Calculated properties

[rev-vdW-DF2] Rh(100) with adsorbed CCHCHCHCC (remark: this method missed its lab check): energy of formation from CH4(g) and H2(g) = 5.60 eV
[PBEsol on HSE06 geometries] quartz (SiO2) (P3_221, #154), B dopant on a Si site adjacent to a Na interstitial defect, charge +1, spin 1/2, about C1 symmetry, nucleus: Si with 4 O at 1.59 to 1.67 Å, 1.67 Å from the atom with the most spin (remark: not fully relaxed; the isotropic part lacks core polarization): ²⁹Si a_iso = 34.3 MHz, A_dip(²⁹Si) (A∥ = A_iso + 2A_dip) = -0.71 MHz
[RPBE] H grain-boundary diffusion in fcc Al along the Σ5 (310)[001] symmetric tilt boundary (remark: the same calculation in r2SCAN missed its lab check): energy penalty for substitutional occupancy by H relative to its most stable state there = 0.47 eV, E(H_i) − E(most stable H state there) = 0.00 eV
[CCSD(T)//ωB97X-D3(BJ)] gas-phase dissociative electron attachment e⁻ + AlMe2(OPh) → AlMe2 + OPh⁻ (remark: not checked against measurements): minimum energy thermochemically required for the reaction at 0 K = 2.20 eV
[HSE06 ΔSCF on r²SCAN+rVV10 geometries] clean (10-10) surface of AlN, F atom (bonded to C, and to Al of the surface; F-C 1.43 Å, F-surface Al 1.97 Å) of intact adsorbed hexafluoroacetylacetone (enol), coverage 1.08 per nm² (remark: its lab check passed, but had no case like this; at best metastable, as a reacted form is lower): BE(F 1s) relative to E_vac of the surface prior to adsorption (single-line experimental calibration) = 693.93 eV
[HSE06] an O vacancy with added 2 H near the interface of amorphous SiO2 on amorphous InGaZnO4 (model 2), 3.2 Å into the amorphous InGaZnO4 from interface 1 (remark: one site in one model; the defect moves or rebonds away from this site; a lower state of another sort isn't counted; an unsure charge correction; a lower structure may be missing; the passivant doesn't stay bonded at the defect; not checked against measurements): binding energy, positive = bound, referenced to 2 separate H interstitial atoms 5.0 Å into the amorphous InGaZnO4, at E_F = E_V(a-InGaZnO4) = 0.07 eV, E_b (positive = bound) vs. 2 isolated interstitial H atoms 5.0 Å into a-InGaZnO4, E_F at midgap of a-InGaZnO4 = 0.07 eV, E_bind (>0 if bound) with respect to 2 separate H_i at 5.0 Å inside a-InGaZnO4, E_F at the a-InGaZnO4 conduction-band minimum = 0.07 eV
[rev-vdW-DF2//r²SCAN+rVV10] Cl-covered CoSi2(111), Si-Co-Si trilayer terminated (8.2 Cl per nm², starting from the bare surface), reaction HCl(g) → Cl(surface) + 1/2 H2(g), 1.10 nm² cell (remark: not checked against measurements): mean energy of reaction for building up this coverage from zero = -1.23 eV
[ωB97M-V//ωB97X-D3(BJ)] homogeneous gas-phase protolytic reaction between WO(NH2)2Cl2 and NH3 producing WO(NH2)3Cl and HCl (remark: this method missed its lab check on activation energies): activation enthalpy ΔH‡ at 298 K for the singlet pathway from isolated reactants = 33.0 kJ/mol
[ωB97M-V/SMD//B3LYP-D4] oxidation of the Si-C linkage of Si(OH)F2-CH2SiH3 (a SiC or SiCO cluster model) by H2O2 and F⁻ anion in aqueous solution, 3 further explicit waters, etchant at 1 mol/L, its parts already together, multistep oxidation (remark: this method missed its lab check): G(reactant complex) − G(separated reactants) at 25 °C = 9.6 kJ/mol, ΔG of TS1 for Si-F bond formation at 25 °C with respect to the separate reactants = 20.4 kJ/mol, Gibbs free energy of the first intermediate (adduct) relative to the separated reactants at 25 °C = -4.8 kJ/mol, ΔG‡ of TS2 measured from the separated reactants at 25 °C (Si–O formation with 3 H transfers) = 66.9 kJ/mol, Gibbs free energy of the second intermediate (adduct) relative to the separated reactants at 25 °C = 31.7 kJ/mol, Gibbs free energy change from the separated reactants to the product complex at 25 °C = -323.9 kJ/mol
[rev-vdW-DF2] adsorbed AlH(CH3)Cl → adsorbed Al(CH3)Cl + adsorbed H on θ-CuAl2(101) with Al/Cu termination (remark: this method puts whole depositions too far uphill): ΔE_r (each adsorbed species calculated separately) = -0.11 eV
[DD-RSH-CAM] MgZnO2 (Pmc2_1, #26), Pb dopant on a Mg site, an ordered alloy: zero-phonon line (ZPL) for hole capture at q = +1 = 2.88 eV, d_FC (hole capture, initial charge state +1) = 1.19 eV, mean phonon energy E_ph for capture of a hole by the +1 charge state = 65 meV, lower-bound estimate of the Huang–Rhys parameter S for hole trapping in charge state +1 = 18.4, classical nonradiative hole-trapping barrier (defect charge +1 before capture) = 0.60 eV, free-to-bound emission peak (radiative hole capture, initial q = +1) = 1.69 eV
[RPBE on r²SCAN geometries] Ta4N5 (I4/m, #87), Na dopant on a Ta site (remark: not checked against measurements): dissolution energy of Na with elemental bulk Na and Ta as reference states = 1.80 eV
[transition-state theory on r²SCAN+rVV10] Cl-covered Ge(001)-2×1, reaction Sn (second layer) + Ge (top layer) → Sn (top layer) + Ge (second layer) (direct exchange between the top two layers; the two bonded atoms swap places directly, with no adatom or vacancy to help), 2.56 nm² cell (remark: not checked against measurements; a structure isn't fully relaxed): log10[k(300 °C)/s⁻¹] = -5.7, log10[k(400 °C)/s⁻¹] = -2.7, log10[k(500 °C)/s⁻¹] = -0.5
[r²SCAN+rVV10] stepped Ni(100) surface with a single Ir adatom at a close-packed step (remark: this method missed its lab check on metal adatoms; the adatom is metastable, as it's lower once it enters or rearranges the surface): adsorption energy at the base of the step, with respect to an isolated atom (negative means binding) = -6.595 eV
[PBEsol on HSE06 geometries] alpha-Al2O3 (R-3c, #167), Ca dopant on an Al site adjacent to a Zn dopant on an Al site, charge -1, spin 1/2, about C1 symmetry, nucleus: Zn with 5 O at 1.90 to 2.25 Å, part of the defect, 2.33 Å from the atom with the most spin: ⁶⁷Zn quadrupolar coupling constant C_Q = 19.1 MHz, spin density integrated over the atom's Voronoi cell = 0.040 electrons
[r²SCAN+rVV10] antipolar orthorhombic (Pbca) ZrO2 with Ce on 12.5% of the cation sites, clamped to the polar phase's (001) plane at +2% biaxial strain, in its own lowest orientation, one quasi-random Zr28Ce4O64 cell (remark: not checked against measurements): calculated energy gap (counting any defect levels) = 2.33 eV
[r2SCAN] GaAs, Tc dopant on a Ga site, in its lowest form at each charge: donor level (0/+1) above E_v = 0.04 eV, pressure coefficient of ε(+1/0) − E_V = -16 meV/GPa, pressure coefficient of E_C − ε(+1/0) = 127 meV/GPa
[HSE06 on r²SCAN+rVV10 geometries] tetragonal (P42/nmc) phase of ZrO2 with cation-site V on 6.25% of cation sites and anion-site N on 3.12% of anion sites, stress-free, one quasi-random Zr30V2O62N2 cell (remark: not checked against measurements): calculated energy gap (counting any defect levels) = 4.07 eV
[PBE0-D3(BJ) on r²SCAN+rVV10 geometries] glassy La2Hf2O7, reaction La-O + HF → La-F + H-O of one molecule with one La-O bond, at one 2.39 Å bond picked for a low transition state, with the attacked La bonded to 8 O, and the leaving O to 1 Hf and 2 La at angles of 100° and 115° to the bond (remark: the same calculation in r2SCAN+rVV10 missed its lab check on reaction energies; a learned potential made the glass; other bonds change too; the search is unsure in glasses with a metal; the molecule falls apart with no barrier; the attacked bond doesn't fully break; the energy may include a settling of the glass): product-state energy with the free molecule plus empty glass as the zero of energy (negative = more stable) = -1.32 eV
[LDA on r²SCAN+rVV10 geometries] ferroelectric Pca2_1 Hf0.5Zr0.5O2(001) film sandwiched between Al(110) electrodes under short-circuit conditions, 8 cation planes thick, ordered alloy, fcc Al strained to fit the film, abrupt single-domain model, polarization counted from cubic fluorite (remark: not checked against measurements; the electrode is strained by up to 6.9%; an electrode reconstructed): E_z in the film (+z along the out-of-plane polarization) = 2.4 MV/cm
[rev-vdW-DF2//r²SCAN+rVV10] hydroxylated rutile SnO2(110) with 4.7 terminal OH and 4.7 μ-OH per nm², reaction O-H* + O-SnMe(NMe2)2* → (O)2SnMe(NMe2)* + HNMe2 (later ligand exchange; following O-H* + SnMe(NMe2)3 → O-SnMe(NMe2)2* + HNMe2; the grafted Sn is bonded to one O and one OH of the surface), 1.29 nm² cell (remark: r2SCAN+rVV10 missed its lab check on barriers; sensitive to the slab's thickness): forward reaction barrier, E_a,fwd = 0.32 eV
[HSE06 on r²SCAN geometries] amorphous ternary oxide containing gallium and zinc in a mole ratio of 5 to 1, O atom (bonded to 1 Ga and 2 Zn; to 2 Ga and 1 Zn without the defect; 3.86 Å from the defect) at an O vacancy holding one H (charge +1; as H on metal; the missing O was bonded to 2 Ga and 1 Zn; nearest metals Ga at 2.0 Å, Ga at 2.0 Å, Zn at 2.6 Å, Ga at 3.1 Å and Ga at 3.3 Å) (remark: such values missed their lab check; a learned potential made the glass): electric quadrupole coupling constant C_Q of the O-17 nucleus = 4.50 MHz
[r²SCAN ΔSCF on r²SCAN+rVV10 geometries] bare, unpassivated NiSi(010) (space group No. 62, Pnma setting, b shortest), C atom (in C8H24N4Ta; bonded to 3 H and N; one of 8 alike) of reacted Ta(NMe2)5 (split into C8H24N4Ta (on Ni and Si) and C2H6N (on Ni and Si)), coverage 0.44 per nm² (remark: its lab check passed, but had no case like this; the thin slab distorts; the surface is metastable, as it has a lower form; other products may be lower; a charge-transfer final state, so the main line may lie higher): C 1s binding energy (referenced to the Fermi level, calibrated to one measured line) = 286.39 eV
[HSE06 on r²SCAN geometries] amorphous mixed oxide of indium, gallium and zinc in the atomic proportions 1:2:1, O atom (bonded to 1 In and 2 Ga at 1.83 to 2.28 Å), defect-free, quenched sample 8 (remark: such values missed their lab check; a learned potential made the glass): electric quadrupole coupling constant C_Q of the O-17 nucleus = 4.70 MHz
[r2SCAN] C_O-H complex near the a-Al2O3/a-In3GaZn2O8 interface, 5.3 Å into the amorphous In3GaZn2O8 from interface 1 (remark: one site in one model; one charge is only metastable; the passivant doesn't stay bonded at the defect; includes a wider rearrangement of the stack; an unsure charge correction; its depth differs with its charge; the same calculation in HSE06 missed its lab check): ε(+5/+4) − E_VBM, a-In3GaZn2O8 = 5.95 eV
[r²SCAN with HSE06 band edges] Si2CN4 (Aea2), Fe on C's site, with the pure elements as reservoirs (remark: not converged with the cell's size; not checked against measurements): defect formation energy with E_F halfway between the VBM and CBM = 3.98 eV, lowest-formation-energy charge state at midgap = 0.00 e
[r²SCAN ΔSCF] amorphous In-Ga oxide (In:Ga = 3:1), O atom (of a hydroxyl; neighbours In at 2.18 Å (which has 6 O), In at 2.20 Å (6 O), In at 2.24 Å (6 O); H at 1.022 Å; 1.02 Å from the defect) at interstitial H (charge +1; as a hydroxyl; nearest metals In at 2.4 Å, In at 2.4 Å, In at 2.8 Å, In at 2.9 Å and In at 2.9 Å) (remark: a learned potential made the glass; without the cell's charged background, about 0.2 eV higher per unit of positive charge): O 1s binding energy relative to the average for oxygen in the defect-free film = 1.17 eV
[PBEsol at r²SCAN's lattice] monoclinic Ga2O3, Be dopant on a Ga site adjacent to a S dopant on an O site, charge -1, at a 4-fold site of Ga and a 3-fold site of O, Cs symmetry, atom: the defect's Be, with 3 O and 1 S as neighbours: Einstein wavenumber ν̃_E in the stiffest direction with the remaining atoms held fixed = 716 1/cm
[LAK on r²SCAN geometries] In-doped 4H-SiC (P6₃mc, 1.56% of Si sites substituted, 7.6×10²⁰ cm⁻³), periodic array of neutral dopants, site beside 4 C (hexagonal), at the undoped r2SCAN lattice, site symmetry 3m, no spin-orbit coupling (remark: not checked against measurements; another form is close in energy, and other methods may prefer it; its carriers are neither clearly free nor bound): supercell magnetic moment per dopant atom = 0.58 μB, local magnetic moment of In = 0.05 μB, moment carried by the atoms neighbouring indium = 0.15 μB
[RPBE on r²SCAN geometries] TiSi2 (Cmcm, #63), Ga dopant on a Si site, the lowest of the inequivalent sites (remark: not checked against measurements): dissolution energy of Ga with elemental bulk Ga and Si as reference states = 0.07 eV
[RPBE ΔSCF on r²SCAN+rVV10 geometries] clean Ta(110), surface Ta atom (bonded to 10 Ta, and to O of the adsorbate; level with the adsorbate-free surface's top heavy atom; one of 2 alike) beside intact adsorbed HCOOH, coverage 0.81 per nm²: Ta 4f7/2 binding energy (referenced to the Fermi level, calibrated to one measured line) = 22.20 eV, Ta 4f7/2 BE shift from the substrate signal = 0.63 eV
[r²SCAN on r²SCAN+rVV10 geometries] clean (10-10) surface of GaN, N atom (bonded to H and 2 C, and to Ga of the surface; donating an H bond to N) of intact adsorbed HNMe2, coverage 1.01 per nm²: N Bader charge (ground state) = -1.23 e, Bader atomic charge q(N) in the core-hole final state, hole charge counted = -1.24 e, screening electrons gained by the adsorbate with the core hole (Bader count, which overstates charge transfer) = 0.27